Computed values

With PBEsol, we obtain for the band of the O-H stretch of weakly hydrogen-bonded OH bonded to Hf and Si (one mode per cell) at the reacting site after the step Ta-O-H* + HfCl4 → Ta-O-HfCl3* + HCl (earlier: TaCl5 binds at O-H and loses Cl as HCl, then H2O replaces the grafted group's Cl with OH, releasing HCl (four times)) on (101) surface of α-cristobalite SiO₂ with 4.9 Q³ silanols/nm² (simulation cell of 1.6 nm²) (remark: such values missed their lab check in r2SCAN+rVV10; the product may have lower forms) a harm. freq. of 3301 cm^-1.